Compound  Space group  Method  Volume [A^3/atom]
AlCaIrNaO₆  #85  DFT (r2SCAN)  11
CHF₃  #160  optB86b-vdW  13